Calculations on the band of the Si-O stretch of OH bonded to Si (the lower in wavenumber of 2 such; one mode per cell) at the reacting site after the step Zn-O-H* + Hf(NMe2)4 → Zn-O-Hf(NMe2)3* + HNMe2 (earlier: ZnMe2 binds at O-H and loses Me as CH4, then H2O replaces the grafted group's Me with OH, releasing CH4) on α-cristobalite SiO2(101) with 4.9 single silanols per nm² (1.6 nm² cell) with r2SCAN+rVV10 (remark: the product may have lower forms) yield a mean internuclear distance r of the bonds taking part in the stretch of 1.630 angstrom and a longitudinal Cartesian force constant between the bonded atoms of 26.2 eV/Å².
With DFT (PBEsol), we obtain for the band of the Si-Si stretch of SiH3 bonded to Si (mixed with the Si-Si stretch of SiH2 bonded to two Si; motion of the slab's own bonds; one mode per cell) at the reacting site before the step Si2H5* → SiH* + SiH4(g) (at two bonded surface atoms (Si-Si2H5 and Si-H)) on otherwise H-terminated Si(110) (1.3 nm² cell) a mean internuclear distance r of the bonds taking part in the stretch of 2.342 angstrom.
Calculations on the band of the O-H stretch of OH bonded to two Hf (one mode per cell) at the reacting site before the step O-H* + O-MoO2Cl* → (O)2MoO2* + HCl (earlier: MoO2Cl2 binds at O-H and loses Cl as HCl) on hydroxyl-covered monoclinic HfO<sub>2</sub>(001) with 7.6 bridged OH groups per nm² (1.1 nm² cell) with rev-vdW-DF2 yield a mean internuclear distance r of the bonds taking part in the stretch of 0.970 angstrom.
With rev-vdW-DF2, we obtain for the band of the Si-N stretch of NH2 bonded to Hf and Si (mixed with the wag of NH2 bonded to Si; 2 modes per cell) at the reacting site after the step N-H* + Hf(NMe2)4 → N-Hf(NMe2)3* + HNMe2 on β-Si<sub>3</sub>N<sub>4</sub>(10-10) surface terminated with 4.5 NH<sub>2</sub> and 4.5 NH per nm² (1.3 nm² cell) (remark: the product may have lower forms) a mean internuclear distance r of the bonds taking part in the stretch of 1.786 angstrom.
Calculations on the band of the C-H stretch of CH bonded to two C, Pt and Ru (4 modes per cell) at the reacting site after the step Pt(MeCp)Me3 → C9H15Pt* + H* (Pt(MeCp)Me3 dissociates at a C-H bond of the ring's methyl) on bare ruthenium (0001) substrate (1.0 nm² cell) with r2SCAN+rVV10 (remark: the product may have lower forms) yield a mean internuclear distance r of the bonds taking part in the stretch of 1.084 angstrom and a longitudinal Cartesian force constant between the bonded atoms of 32.8 eV/Å².
With DFT (PBEsol), we obtain for the band of the Mo-Cl stretch of Cl bonded to Mo (mixed with the In-O stretch of OH bonded to Ga and In; one mode per cell) at the reacting site before the step O-H* + O-MoO2Cl* → (O)2MoO2* + HCl (earlier: MoO2Cl2 binds at O-H and loses Cl as HCl) on amorphous InGaZnO<sub>4</sub> with a surface OH density of 6.9 nm⁻² (1.2 nm² cell) (remark: one small patch, and a learned potential made the glass) a mean internuclear distance r of the bonds taking part in the stretch of 2.316 angstrom.